| Formula | Symmetry | System | Method | Remark | Result |
|---|---|---|---|---|---|
| amorphous phase of In-Ga-Zn-O with 1:3:2 cation stoichiometry | - | O atom (bonded to 3 Ga at 1.85 to 1.94 Å), quenched, defect-free, sample ID 1 | r²SCAN | such values missed their lab check; a learned potential made the glass | quadrupole coupling C_Q of ¹⁷O 5.15 MHz; field-gradient asymmetry η 0.29 |
| β-Ga2O3(100) slab in vacuum (6 cation layers, bulk space group C2/m) | - | indexed on a 12.2 × 3.0 × 5.8 Å cell, 2×1 cell, with 1 × (O replaced by 2 Cl) on each face per 35 Å² cell | r2SCAN+rVV10 | not checked against measurements | change from the bulk in the spacing between cation layers 1 and 2 (counted from the surface, mean of both faces) 2.0 %; change from the bulk in the spacing between cation layers 2 and 3 (counted from the surface, mean of both faces) -0.1 %; change from the bulk in the spacing between cation layers 3 and 4 (counted from the surface, mean of both faces) -0.1 % |
| amorphous TiO2 with 4.1 OH/nm² | - | reaction Ru(tmm)(CO)3 → Ru(tmm)(CO)2* + CO (Ru(tmm)(CO)3 = tricarbonyl(trimethylenemethane)ruthenium) at a full inhibitor layer of acetic acid (bound by AcOH + OH* → C2H3O2* + H2O; 4.1 per nm²), 1.46 nm² periodic slab, gas held at 10 Pa | transition-state theory on optB88-vdW//r2SCAN+rVV10 | not checked against measurements; one patch of a glass that a learned potential made; with estimated vibrations | log10 of the rate constant of desorption of the gaseous product in s⁻¹ (250 °C) 12.5 |
| gas-phase reaction AlH3(OMe2) → AlH3 + Me2O | - | - | a collision-limit estimate on ωB97M-V//PBE0-D3(BJ) | not checked against measurements | log10 of an upper bound on the high-pressure rate constant in s⁻¹ (200 °C) 6.1; log10 of an upper bound on the high-pressure rate constant in s⁻¹ (300 °C) 8.0; log10 of an upper bound on the high-pressure rate constant in s⁻¹ (400 °C) 9.2 |
| C2H6 on the mixed nitrogen/titanium-terminated TiN (100) surface | - | - | rev-vdW-DF2 | this method missed its lab check on binding energies | harmonic free energy of adsorption at 10 Pa (200 °C) 0.74 eV; harmonic free energy of adsorption at 10 Pa (300 °C) 0.93 eV; harmonic free energy of adsorption at 10 Pa (400 °C) 1.12 eV |
| the gas-phase dissociative ionization e⁻ + Nb(O)H2 → NbH2 + O⁺ + 2 e⁻ | - | - | PBE0-D3(BJ)//ωB97X-D3(BJ) | not checked against measurements | thermochemical threshold energy at 0 K 21.37 eV |
| HfZrO4 | Pc | C on O's site next to a vacancy of O, polar orthorhombic phase, Hf and Zr in alternate (001) planes, charge +1, spin 1/2, on the O site with 2 Hf and 2 Zr at a mean 2.19 Å and the O site with 2 Hf and 2 Zr at a mean 2.19 Å, about C1 symmetry, nucleus: Zr with 6 O at 2.06 to 2.37 Å and 1 C at 2.45 Å, 2.45 Å from the atom with the most spin | PBEsol on HSE06 geometries | this charge is never the stable one | quadrupole coupling eQVzz/h of ⁹¹Zr -17.2 MHz; net spin on the atom (in its Voronoi cell) 0.037 electrons |
| an isolated pair of neutral Zr and Cd atoms | - | lowest electronic state found, head-on collision, by centre-of-mass energy | scalar-relativistic CCSD(T) | not checked against measurements | distance of closest approach (at 1000 eV) 0.692 Å; distance of closest approach (at 3000 eV) 0.4878 Å |
| an isolated pair of neutral C and Zn atoms | - | lowest electronic state found | scalar-relativistic r2SCAN | - | highest occupied orbital energy (0.4 Å apart) -7.50 eV; highest occupied orbital energy (0.45 Å apart) -6.20 eV; highest occupied orbital energy (0.5 Å apart) -6.01 eV; highest occupied orbital energy (0.6 Å apart) -5.85 eV; highest occupied orbital energy (0.7 Å apart) -5.73 eV; highest occupied orbital energy (0.8 Å apart) -5.43 eV |
| Cu atom dissolved interstitially in amorphous Nb2O5 | - | averaged over cells with only the lowest-energy site of each counted | PBEsol on r2SCAN geometries | not checked against measurements; a learned potential made the glass | transition level above valence band (+2/+1) 1.37 eV |
| gaseous Si(NEtMe)(OMe)2 | - | name: (ethylmethylamido)dimethoxosilicon | ωB97M-V//ωB97X-D3(BJ) | - | Si 3p share of the extra electron's orbital in the relaxed anion 42 %; Si 3s share of the extra electron's orbital in the relaxed anion 27 %; O 2p share of the extra electron's orbital in the relaxed anion 17 %; C 2p share of the extra electron's orbital in the relaxed anion 4 %; root-mean-square radius of the extra electron's orbital in the relaxed anion 1.8 Å |
| hafnium tin carbide MAX phase | P6_3/mmc, no. 194 | structure optimized with r2SCAN | r2SCAN + Boltzmann transport with a constant mean free path | not checked against measurements | transverse orbital magnetoresistance Δρ/ρ (averaged over three axes, with field times mean free path at 100 T nm) 0.73 %; transverse orbital magnetoresistance Δρ/ρ (averaged over three axes, with field times mean free path at 1000 T nm) 24 %; longitudinal orbital magnetoresistance Δρ/ρ (averaged over three axes, with field times mean free path at 100 T nm) 0.28 %; longitudinal orbital magnetoresistance Δρ/ρ (averaged over three axes, with field times mean free path at 1000 T nm) 6.7 % |
| an extra Ga atom in organosilicate glass (SiCOH) with CH2 as a quarter of its bridges | - | charge +3, mean over cells' lowest sites | r²SCAN | this method missed its lab check; the glass is a bond-switching model | distance from Ga to its nearest atom 2.01 Å |
| bixbyite In2O3 | - | erbium-for-indium substitution, 1×10²⁰ cm⁻³ of neutral defects at In(C2) sites, BTE-RTA at 300 K | HSE06 (partly with r2SCAN force constants) + T-matrix and Boltzmann transport | the same calculation in r2SCAN missed its lab check | phonon frequency (below which 50% of the heat is carried) 1.5 THz; phonon mean free path (below which 50% of the heat is carried) 120 nm |
| orthorhombic MoNi3 | Pmmn, no. 59 | upper face (011), I parallel to the (011) plane and ⊥ [100], single grain, diffuse surfaces (p = 0), lattice parameters with a less than b | r2SCAN + a Boltzmann size-effect model | not checked against measurements; its bulk resistivity comes from a calculation that missed its lab check | square-wire resistivity at 295 K (5 nm wide) 59.3 μΩ cm; square-wire resistivity at 295 K (10 nm wide) 45.2 μΩ cm; square-wire resistivity at 295 K (20 nm wide) 38.0 μΩ cm |
| gas-phase reaction Ge(tBu)Cl3 → GeCl3 + tBu | - | - | PBE0-D3(BJ) | - | bond dissociation enthalpy at 298 K 287.7 kJ/mol; reaction entropy at 298 K and 1 bar 210 J/(mol K) |
| Si at the (11-22)[1-100] symmetric tilt grain boundary in hcp Ru | - | 1.06 at/nm² of solute | GGA-PBEsol | the same calculation in r2SCAN missed its lab check | segregation energy from its most stable site in bulk Ru (negative if bound) (most stable site) -0.35 eV |
| cubic magnesium oxide | Fm-3m, no. 225 | Cl_O, +1 charge state, excluding phonon scattering by free carriers | HSE06 (partly with r2SCAN force constants) + T-matrix and Boltzmann transport | the same calculation in r2SCAN missed its lab check on dopants that give free carriers; the defect's scattering is probably a little low | lattice thermal conductivity at 300 K (1e17 defects/cm³) 54.8 W/(m K); lattice thermal conductivity at 300 K (1e18 defects/cm³) 54.7 W/(m K); lattice thermal conductivity at 300 K (1e19 defects/cm³) 53.2 W/(m K); lattice thermal conductivity at 300 K (1e20 defects/cm³) 44.3 W/(m K); lattice thermal conductivity at 300 K (1e21 defects/cm³) 26.4 W/(m K) |
| wurtzite GaN co-doped with Mg (33.3% of cation sites) and Nb (16.7% of cation sites) | - | stress-free, single Ga24Mg16Nb8N48 special quasirandom structure, lowest-barrier path found without constraints for polarization reversal in 48 formula units | HSE06 on r2SCAN+rVV10 geometries | - | computed band gap (at the transition state) 2.48 eV |
| polar Pca2₁ phase of Hf0.5Zr0.5O2 with 6.25 cat.% Ga and compensating vacancies on 1.56% of O sites | - | Hf15Zr15Ga2O63 SQS supercell, one configuration, matched to the polar phase's (001) plane at +1% biaxial strain, own lowest-energy orientation | r2SCAN+rVV10 | - | volume per cation site 33.64 Å³; mean in-plane stress (positive if tensile) 2.3 GPa |
| InGaZnO4 with an amorphous structure | - | O atom (of those within 4 Å) whose 1s level changes most at an O vacancy (charge 0) | LAK ΔSCF on r2SCAN geometries | not checked against measurements; a learned potential made the glass; some sites may ionize in a larger cell; some sites include a lasting rearrangement of the glass | core-level O 1s binding-energy shift (relative to its element's mean in the defect-free film, mean over the 6 sites where it's bonded to 2 In and 1 Ga) -0.38 eV; core-level O 1s binding-energy shift (relative to its element's mean in the defect-free film, mean over the 8 sites where it's bonded to 2 In, 1 Ga and 1 Zn) 0.23 eV; core-level O 1s binding-energy shift (relative to its element's mean in the defect-free film, mean over the 3 sites where it's bonded to 2 In and 2 Zn) -0.58 eV; core-level O 1s binding-energy shift (relative to its element's mean in the defect-free film, mean over the 3 sites where it's bonded to 3 In and 1 Ga) -0.34 eV; core-level O 1s binding-energy shift (relative to its element's mean in the defect-free film, mean over the 4 sites where it's bonded to 1 In and 2 Ga) -0.12 eV; core-level O 1s binding-energy shift (relative to its element's mean in the defect-free film, mean over the 7 sites where it's bonded to 1 In, 1 Ga and 1 Zn) -0.07 eV |
| amorphous Al2O3 with 7.2 OH per nm² | - | etch step *Al + *OH + HCl(g) → *Al-Cl + H2O(g) (HCl turning OH into H2O), 1.11 nm² cell | HSE06-D3(BJ)//r2SCAN+rVV10 | not checked against measurements; a higher saddle may lie on the way; one patch of a glass that a learned potential made; the saddle covers only a later part of the step; the saddle covers only part of the step; the surface is metastable, as it has a lower form | reverse barrier (from the adsorbed products) 0.27 eV |
| gas-phase dissociative electron attachment e⁻ + EtSH → CH2SH⁻ + CH3 | - | parent molecule: ethanethiol | PBE0-D3(BJ)//ωB97X-D3(BJ) | not checked against measurements | thermochemical threshold energy at 0 K 2.99 eV |
| SiHI2 on Si-terminated CoSi2(111) with 16.1 preadsorbed Si atoms per nm² | - | 1.12 nm² surface supercell | RPBE//rev-vdW-DF2 | the same calculation in rev-vdW-DF2 missed its lab check on clean surfaces; an adsorbed state may be short-lived | change in adsorption energy from the clean surface (positive if weaker) 0.22 eV |